DFT results

Formula  Symmetry  System  Functional  Remark  Conduction-band effective mass [m₀]  lab value
cubic Sn₃P₄  P-43m, no. 215  +1.6% biaxial strain in the (111) plane, other dimensions held  mBJ  doubtful  0.27  -
tetragonal CdAs₂  I4₁22, no. 98  -0.8% biaxial strain in the (100) plane  GLLB-SC  -  0.10  unstrained CdAs2 (I4122): electron mass 0.2 m_e
8H-ZnS  -  +2.4% biaxial strain in the (11-20) plane, other dimensions held  LDA  -  0.15  unstrained ZnS (phase not stated): electron mass 0.28 m_e (at Γ)
trigonal ZrYSbO₆  P-31m, no. 162  -  PBEsol  -  0.57  -
VInO₄-V  -  +1.6% biaxial strain in the (001) plane  HLE17  doubtful  2.44  -
rhombohedral Ge₄SSeTe₂  R3m, no. 160  R3m order with 30% unlike pairs  SCAN  -  0.30  -
rhombohedral FeBi₂ScO₆  R-3, no. 148  -  PBEsol  doubtful  3.00  -
ZrHfO4  Pmmm  -  r2SCAN  doubtful  0.80  -
tetragonal ReRb₂CsO₄  P-42₁m, no. 113  -  r2SCAN  doubtful  2.34  -
RbVCl6  C2/m  -  BLYP+U  doubtful  2.34  -
C8H10  P21/c  at 1 GPa  r2SCAN+D3(BJ)  -  1.89  -
CuBGeS4  I-4  -  vdW-DF-cx  doubtful  0.61  -
rhombohedral GeMg₃O₄  R-3m, no. 166  -  PBEsol  -  0.99  -
monoclinic PtSnS₄  P2/c, no. 13  -  r2SCAN  -  0.46  -
hexagonal Ba₉Te₂SeC₉  P-62m, no. 189  -  rSCAN  -  1.24  -
triclinic C₄H₅N₃O₂  P1, no. 1  at 8 GPa  HSE06+D3  doubtful  1.96  -
tetragonal AlAgGeO₄  I-4, no. 82  -  PBEsol  -  0.61  -
monoclinic CrW₃O₁₂  Cm, no. 8  at 15 GPa  PBEsol  doubtful  0.94  -
orthorhombic C₂H₆Cl₅SeTa  Cmc2₁, no. 36  +3.38% shear strain between [001] and [100]  r2SCAN+D3(BJ)  doubtful  4.21  -
orthorhombic ZnCu₂GeS₄  Aem2, no. 39  -  r2SCAN  -  0.18  -
monoclinic SiH₄  C2/c, no. 15  at 2 GPa  r2SCAN+D3(BJ)  -  0.56  -
Cs2InH5  P4/mmm  -1% uniaxial strain along [110]  HSE06  -  0.41  -
monoclinic CdLi₄N₂  C2/m, no. 12  -  MN15-L  doubtful  0.61  -
Mg2V2O7  C2/m  -  PBEsol  doubtful  2.25  -
monoclinic Mo₄Te₇Se  Cm, no. 8  -1.2% biaxial strain in the (100) plane  rev-vdW-DF2  doubtful  0.48  -
rhombohedral MgLiSeH  R-3m, no. 166  -  PBEsol+D3(BJ)  -  0.41  -
monoclinic MoZn₂O₄  C2/c, no. 15  -  r2SCAN  doubtful: the cell may not be fully relaxed  0.54  -
tetragonal Bi₃O₄Br  P4/mmm, no. 123  -  vdW-DF3-opt2  -  0.25  -
monoclinic C₅H₁₀N₂O₅  C2/c, no. 15  at 1.5 GPa  rVV10  doubtful  6.08  -
Ca4Bi2O  I4/mmm  -  LAK  -  0.22  -
triclinic KPH  P1, no. 1  +1.5% uniaxial strain along [100]  PBEsol  -  0.49  -
cubic CoLiCs₂C₆N₆  Fm-3m, no. 225  -  WC  doubtful  6.61  -